Simulation summary

When an N atom (in C6H18N3Ti; bonded to 2 C and Ti, and to Si of the surface; one of 2 alike) of reacted Ti(NMe2)4 (split into C6H18N3Ti (on N and Si) and C2H6N (on Si)) on clean β-Si3N4(0001) surface (adsorbed at an areal density of 0.67/nm²) is calculated with PBEsol ΔSCF on r2SCAN+rVV10 geometries (remark: its lab check passed, but had no case like this; the surface is metastable, as it has a lower form; other products may be lower), the N 1s BE (vs. E_vac of the adsorbate-free surface, one-point calibration to experiment) is 404.62 eV and the XPS chemical shift of N 1s from the substrate component is 1.81 eV.

When an N atom (in C6H18AlN3; bonded to 2 C and Al; one of 2 alike) of reacted Al(NMe2)3 (inserted into a surface Ge-Si bond) on Si0.5Ge0.5(100)(2×1) surface with one hydrogen atom bonded to each end of every dimer (adsorbed at an areal density of 0.82/nm²) is calculated with PBEsol ΔSCF on r2SCAN+rVV10 geometries (remark: its lab check passed, but had no case like this; one random arrangement of the alloy; other products may be lower), the N 1s BE (vs. E_vac of the adsorbate-free surface, one-point calibration to experiment) is 402.23 eV.

When an N atom (bonded to 2 C and Si, and to Ta of the surface) of intact adsorbed SiMe3(NMe2) on clean Ta(110) (adsorbed at an areal density of 0.81/nm²) is calculated with PBEsol ΔSCF on r2SCAN+rVV10 geometries (remark: its lab check passed, but had no case like this), the N 1s BE (vs. EF, one-point calibration to experiment) is 399.80 eV.

When an N atom (in C6H18N3Ti; bonded to 2 C and Ti; one of 3 alike) of the adsorbed product of the step Ge-H* + Ti(NMe2)4 → Ge-Ti(NMe2)3* + HNMe2 on Ge(100)-(2×1) with the dangling bond of every dimer atom saturated by one H (adsorbed at an areal density of 0.78/nm²) is calculated with r2SCAN ΔSCF on r2SCAN+rVV10 geometries (remark: its lab check passed, but had no case like this; the product may have lower forms), the N 1s BE (vs. E_vac of the adsorbate-free surface, one-point calibration to experiment) is 402.90 eV.

We ran PBEsol ΔSCF on r2SCAN+rVV10 geometries on an N atom (bonded to 2 C and Si, and to Hf of the surface; one of 2 alike) of intact adsorbed SiH2(NEt2)2 on (-111)-oriented monoclinic HfO2 after surface hydroxylation (2.3 × 10¹⁴ terminal and 2.3 × 10¹⁴ bridging OH groups/cm²) (adsorbed at an areal density of 0.57/nm²) (remark: its lab check passed, but had no case like this) and found that its N 1s BE (vs. E_vac of the adsorbate-free surface, one-point calibration to experiment) is 402.99 eV.

When a surface N atom (bonded to 2 H and Al, and to Mo of the adsorbate; 0.1 Å above the adsorbate-free surface's top heavy atom) beside intact adsorbed MoO2Cl2 on AlN(10-10) with 1 ML of NH2 on Al and 1 ML of H on N (1 ML = one per top-layer atom of that element) (adsorbed at an areal density of 1.08/nm²) is calculated with PBEsol ΔSCF on r2SCAN+rVV10 geometries (remark: its lab check passed, but had no case like this), the N 1s BE (vs. E_vac of the adsorbate-free surface, one-point calibration to experiment) is 402.17 eV and the XPS chemical shift of N 1s from the substrate component is 1.23 eV.

We ran r2SCAN ΔSCF on r2SCAN+rVV10 geometries on an N atom (bonded to H, C and N; donating an H bond to O) of intact adsorbed 1,2,4-triazole on (001)-oriented anatase TiO2 after surface hydroxylation (4.7 × 10¹⁴ terminal OH groups/cm²) (adsorbed at an areal density of 0.78/nm²) (remark: the real surface's full reconstruction is left out) and found that its N 1s BE (vs. E_vac of the adsorbate-free surface, one-point calibration to experiment) is 406.88 eV.

We ran r2SCAN ΔSCF on r2SCAN+rVV10 geometries on an N atom (in CH6AlN2; bonded to H, N and Al; accepting an H bond from O) of the adsorbed product of the step O-AlMe2* + N2H4 → O-AlMe(NHNH2)* + CH4 (earlier: AlMe3 monomer binds at O-H and loses Me as CH4) on (101) surface of α-cristobalite SiO2 with a single-silanol density of 4.9 nm⁻² (adsorbed at an areal density of 0.61/nm²) (remark: its lab check passed, but had no case like this; the product may have lower forms) and found that its N 1s BE (vs. E_vac of the adsorbate-free surface, one-point calibration to experiment) is 405.05 eV.

We ran RPBE ΔSCF on r2SCAN+rVV10 geometries on an N atom (bonded to 2 C and Si, and to Ti of the surface) of intact adsorbed SiH3(NMe2) on clean (100) surface of TiN (adsorbed at an areal density of 0.86/nm²) (remark: its lab check passed, but had no case like this; the hole is probably overscreened in this small cell) and found that its N 1s BE (vs. EF, one-point calibration to experiment) is 399.76 eV and its XPS chemical shift of N 1s from the substrate component is 2.55 eV.

When an N atom (bonded to 2 C and Zr, and to Al of the surface) of intact adsorbed ZrCp(NMe2)3 on amorphous Al2O3 with 7.2 OH per nm² (coverage 0.45 per nm²) is calculated with r2SCAN ΔSCF on r2SCAN+rVV10 geometries (remark: its lab check passed, but had no case like this; one small patch, and a learned potential made the glass; the surface is metastable, as it has a lower form; at best metastable, as a reacted form is lower; a bond of the surface opens), the N 1s BE (vs. E_vac of the adsorbate-free surface, one-point calibration to experiment) is 403.57 eV.

We ran PBEsol ΔSCF on r2SCAN+rVV10 geometries on an N atom (in C5H14NOSn; bonded to 2 C and Sn, and to Zn of the surface) of the adsorbed product of the step O-Sn(iPr)(NMe2)2* + H2O → O-Sn(iPr)(NMe2)(OH)* + HNMe2 (earlier: Sn(iPr)(NMe2)3 binds at O-H and loses NMe2 as HNMe2) on hydroxylated wurtzite ZnO(0001), with 5.6 bridging OH per nm² (coverage 0.92 per nm²) (remark: its lab check passed, but had no case like this; the slab has an unscreened polarization field; the slab's own field lowers the top's lines by roughly 0.2 eV against the substrate's; the product may have lower forms) and found that its N 1s BE (vs. E_vac of the adsorbate-free surface, one-point calibration to experiment) is 401.64 eV.

We ran PBEsol ΔSCF on r2SCAN+rVV10 geometries on an N atom (in C9H17N2O3Zr; bonded to 2 C and Zr, and to Zr of the surface; one of 2 alike) of the adsorbed product of the step O-Zr(C5H5)(NMe2)2* + O3 → O-Zr(C5H5)(NMe2)(NMeCH2-OOOH)* (earlier: ZrCp(NMe2)3 binds at O-H and loses NMe2 as HNMe2) on hydroxylated monoclinic ZrO2(-111) surface (4.5 bridging OH/nm²) (adsorbed at an areal density of 0.75/nm²) (remark: its lab check passed, but had no case like this; the product may have lower forms) and found that its N 1s BE (vs. E_vac of the adsorbate-free surface, one-point calibration to experiment) is 402.88 eV.

We ran PBEsol ΔSCF on r2SCAN+rVV10 geometries on an N atom (bonded to 2 C and Hf; N-C 1.45 Å, N-Hf 2.00 Å) of intact adsorbed HfCp(NMe2)3 on Si(100)-(2×1) with the dangling bond of every dimer atom saturated by one F (adsorbed at an areal density of 0.85/nm²) (remark: its lab check passed, but had no case like this; partly dissociated, with a bond stretched by over 18%; at best metastable, as a reacted form is lower) and found that its N 1s BE (vs. E_vac of the adsorbate-free surface, one-point calibration to experiment) is 404.13 eV.

When an N atom (bonded to 2 C and Al, and to Ir of the surface; one of 2 alike) of intact adsorbed Al(NMe2)3 on bare Ir(111) (coverage 0.98 per nm²) is calculated with RPBE ΔSCF on r2SCAN+rVV10 geometries (remark: its lab check passed, but had no case like this), the N 1s BE (vs. EF, one-point calibration to experiment) is 398.34 eV.

We ran PBEsol ΔSCF on r2SCAN+rVV10 geometries on an N atom (in H3N2; bonded to 2 H and N, and to In of the surface) of the adsorbed product of the step OH* + N2H4 → NHNH2* + H2O on hydroxylated bixbyite In2O3(111), with 3.4 bridging OH per nm² (coverage 0.56 per nm²) (remark: the product may have lower forms) and found that its N 1s BE (vs. E_vac of the adsorbate-free surface, one-point calibration to experiment) is 405.20 eV.

When a surface N atom (bonded to 5 Ta, and to Mo of the adsorbate; 0.6 Å below the adsorbate-free surface's top heavy atom) beside the adsorbed product of the step MoO2Cl2 → MoO2Cl* + Cl* on distorted cubic TaN(100) without adsorbates (adsorbed at an areal density of 0.65/nm²) is calculated with PBEsol ΔSCF on r2SCAN+rVV10 geometries (remark: its lab check passed, but had no case like this; the thin slab distorts; the surface is metastable, as it has a lower form; the program warned about the relaxation's electronic state; the slab is probably too thin, so it may be 0.4 eV off; the product may have lower forms), the N 1s BE (vs. EF, one-point calibration to experiment) is 397.78 eV and the XPS chemical shift of N 1s from the substrate component is -0.86 eV.

When an N atom (in C11H25HfN3; bonded to H, 2 C and Hf; donating an H bond to O) of reacted HfCp(NMe2)3 (turned into C11H25HfN3 (with H2 from the slab, on O)) on hydroxylated (010) surface of β-Ga2O3 with OH densities of 5.8 nm⁻² (terminal) and 5.8 nm⁻² (bridging) (adsorbed at an areal density of 0.73/nm²) is calculated with PBEsol ΔSCF on r2SCAN+rVV10 geometries (remark: its lab check passed, but had no case like this; other products may be lower), the N 1s BE (vs. E_vac of the adsorbate-free surface, one-point calibration to experiment) is 404.92 eV.

When an N atom (in C8H19N2OW; bonded to C and W, and to Ga of the surface) of the adsorbed product of the step O-W(NtBu)2(NMe2)* + H2O → O-W(NtBu)2(OH)* + HNMe2 (earlier: W(NtBu)2(NMe2)2 binds at O-H and loses NMe2 as HNMe2) on OH-terminated amorphous InGaZnO4 (6.9 OH nm⁻²) (adsorbed at an areal density of 0.86/nm²) is calculated with HSE06 ΔSCF on r2SCAN+rVV10 geometries (remark: its lab check passed, but had no case like this; one small patch, and a learned potential made the glass; the surface is metastable, as it has a lower form; the product may have lower forms), the N 1s BE (vs. E_vac of the adsorbate-free surface, one-point calibration to experiment) is 402.24 eV.